{"compound": "Mo/o-HfO2/Mo stack in short circuit ((001)-oriented Pca2_1 film, (110)-oriented metal)", "system": "8 cation planes thick, bcc Mo strained to fit the film, abrupt single-domain model, polarization counted from cubic fluorite, with 1/2 O removed and 1/2 N added for each outermost cation at its top interface, polarized away from the top interface, at the interface that the polarization points toward", "method": "r²SCAN+rVV10", "remark": "not checked against measurements", "number of contacts per unit area between film O and electrode Mo atoms [per nm²]": 8.9, "d_min(O_film–Mo_electrode) [angstrom]": 2.06, "mean contact distance d(O_film–Mo_electrode) [angstrom]": 2.13, "number of contacts per unit area between film Hf and electrode Mo atoms [per nm²]": 28.0, "d_min(Hf_film–Mo_electrode) [angstrom]": 2.82, "mean contact distance d(Hf_film–Mo_electrode) [angstrom]": 3.23}